| formula | system | method | remark | result |
|---|---|---|---|---|
| HfO2/SiO2 on Si(110) | model's 4 O atoms bonded to one Hf and one Si in the amorphous SiO2 on the channel's upper face in a stack | PBEsol on HSE06 geometries | atoms' shifts narrowly missed their lab check; one small model of the interface | mean initial-state O 1s binding-energy shift (relative to the mean line inside the amorphous SiO2 on the channel's upper face) -0.55 eV; lowest initial-state O 1s binding-energy shift (relative to the mean line inside the amorphous SiO2 on the channel's upper face) -0.92 eV; highest initial-state O 1s binding-energy shift (relative to the mean line inside the amorphous SiO2 on the channel's upper face) -0.36 eV |
| amorphous InGaZnO4 | 10 non-hydroxyl O atoms (those within 4 Å of the defect) at interstitial H (charge -1; as a hydroxyl; nearest metals Zn at 2.3 Å, Zn at 2.5 Å, Zn at 2.6 Å, In at 2.7 Å and Ga at 3.3 Å) | DFT-r2SCAN | not checked against measurements; a learned potential made the glass; it may ionize in a larger cell; metals trap two of the electrons, and in HSE06 such forms are almost never as stable as charge +1; without the cell's charged background, about 0.2 eV higher per unit of positive charge | mean initial-state O 1s binding-energy shift (relative to the same atoms without the defect) 0.08 eV |
| orthorhombic Hf0.5Zr0.5O2 between TiN(111) electrodes | model's 3 O atoms bonded to three Ti and one Zr in the orthorhombic Hf0.5Zr0.5O2 in a stack | PBEsol on r2SCAN geometries | atoms' shifts narrowly missed their lab check; one small model of the interface; the stack's own moments are left out; the shift's zero is unsure by a few tenths of an eV | mean initial-state O 1s binding-energy shift (relative to the mean line 3 to 5.5 Å from the metal in the orthorhombic Hf0.5Zr0.5O2) 0.04 eV; lowest initial-state O 1s binding-energy shift (relative to the mean line 3 to 5.5 Å from the metal in the orthorhombic Hf0.5Zr0.5O2) -0.04 eV; highest initial-state O 1s binding-energy shift (relative to the mean line 3 to 5.5 Å from the metal in the orthorhombic Hf0.5Zr0.5O2) 0.10 eV |
| amorphous multicomponent oxide with In, Ga and Zn cations in a mole ratio of 4:2:3 | 12 O atoms (those within 4 Å of the defect) at an O vacancy (charge 0; the missing O was bonded to 4 In; nearest metals In at 2.2 Å, In at 2.2 Å, In at 2.4 Å, In at 2.4 Å and In at 3.1 Å) | DFT-r2SCAN | not checked against measurements; a learned potential made the glass | mean initial-state O 1s binding-energy shift (relative to the same atoms without the defect) 0.06 eV |
| amorphous In-Ga oxide (In:Ga = 1:1) | 14 O atoms (those within 4 Å of the defect) at interstitial H (charge -1; as H on metal; nearest metals In at 1.9 Å, In at 2.3 Å, In at 2.7 Å, In at 3.2 Å and Ga at 3.4 Å) | DFT-r2SCAN | not checked against measurements; a learned potential made the glass; usually not the lowest form at this charge; without the cell's charged background, about 0.2 eV higher per unit of positive charge | mean initial-state O 1s binding-energy shift (relative to the same atoms without the defect) -0.10 eV |
| W(110)–amorphous HfO2–W(110) junction with O added at an areal density of 6.2 nm⁻² | model's 2 O atoms bonded to two Hf in the amorphous HfO2 in a stack | PBEsol on r2SCAN geometries | atoms' shifts narrowly missed their lab check; one small model of the interface; the stack has a lower, rebuilt form; the shift's zero is unsure by a few tenths of an eV | mean initial-state O 1s binding-energy shift (relative to the mean line 3 to 5.5 Å from the metal in the amorphous HfO2) -0.43 eV; lowest initial-state O 1s binding-energy shift (relative to the mean line 3 to 5.5 Å from the metal in the amorphous HfO2) -0.49 eV; highest initial-state O 1s binding-energy shift (relative to the mean line 3 to 5.5 Å from the metal in the amorphous HfO2) -0.37 eV |
| amorphous multicomponent oxide with In, Ga and Zn cations in a mole ratio of 2:2:1 | 11 non-hydroxyl O atoms (those within 4 Å of the defect) at interstitial H (charge -1; as a hydroxyl; nearest metals Zn at 2.4 Å, In at 2.7 Å, In at 2.8 Å, Ga at 2.9 Å and In at 3.1 Å) | DFT-r2SCAN | not checked against measurements; a learned potential made the glass; metals trap two of the electrons, and in HSE06 such forms are almost never as stable as charge +1; without the cell's charged background, about 0.2 eV higher per unit of positive charge | mean initial-state O 1s binding-energy shift (relative to the same atoms without the defect) -0.07 eV |
| amorphous In-Ga oxide (In:Ga = 2:1) | 15 non-hydroxyl O atoms (those within 4 Å of the defect) at interstitial H (charge -1; as a hydroxyl; nearest metals Ga at 2.3 Å, In at 2.6 Å, Ga at 2.7 Å, In at 3.0 Å and Ga at 3.5 Å) | DFT-r2SCAN | not checked against measurements; a learned potential made the glass; it may ionize in a larger cell; metals trap two of the electrons, and in HSE06 such forms are almost never as stable as charge +1; includes a lasting rearrangement of the glass; without the cell's charged background, about 0.2 eV higher per unit of positive charge | mean initial-state O 1s binding-energy shift (relative to the same atoms without the defect) -0.03 eV |
| amorphous In-Ga-Zn oxide (In:Ga:Zn = 5:1:6) | 10 O atoms (those within 4 Å of the defect) at interstitial H (charge -1; as H on metal; nearest metals In at 1.9 Å, In at 1.9 Å, In at 2.8 Å, Zn at 3.0 Å and Zn at 3.2 Å) | DFT-r2SCAN | not checked against measurements; a learned potential made the glass; usually not the lowest form at this charge; without the cell's charged background, about 0.2 eV higher per unit of positive charge | mean initial-state O 1s binding-energy shift (relative to the same atoms without the defect) -0.05 eV |
| amorphous multicomponent oxide with In, Ga and Zn cations in a mole ratio of 5:1:3 | 19 non-hydroxyl O atoms (those within 4 Å of the defect) at an O vacancy holding two H (charge +2; as one H on metal and a hydroxyl; the missing O was bonded to 3 In and 1 Ga; nearest metals Ga at 1.8 Å, In at 2.3 Å, In at 2.3 Å, In at 2.3 Å and In at 3.5 Å) | DFT-r2SCAN | not checked against measurements; a learned potential made the glass; without the cell's charged background, about 0.2 eV higher per unit of positive charge | mean initial-state O 1s binding-energy shift (relative to the same atoms without the defect) 0.22 eV |
| amorphous Ga-Zn oxide (Ga:Zn = 1:1) | 12 O atoms (those within 4 Å of the defect) at an O vacancy holding one H (charge +1; as H on metal; the missing O was bonded to 3 Ga; nearest metals Ga at 1.7 Å, Ga at 2.0 Å, Ga at 2.7 Å, Zn at 3.2 Å and Zn at 3.2 Å) | DFT-r2SCAN | not checked against measurements; a learned potential made the glass; without the cell's charged background, about 0.2 eV higher per unit of positive charge | mean initial-state O 1s binding-energy shift (relative to the same atoms without the defect) -0.01 eV |
| amorphous In-Ga-Zn oxide (In:Ga:Zn = 1:3:6) | 12 O atoms (those within 4 Å of the defect) at an O vacancy (charge +2; the missing O was bonded to 1 Ga and 3 Zn; nearest metals Ga at 2.1 Å, Zn at 2.4 Å, Zn at 2.4 Å, Zn at 2.6 Å and Zn at 2.9 Å) | DFT-r2SCAN | not checked against measurements; a learned potential made the glass; includes a lasting rearrangement of the glass; without the cell's charged background, about 0.2 eV higher per unit of positive charge | mean initial-state O 1s binding-energy shift (relative to the same atoms without the defect) 0.29 eV |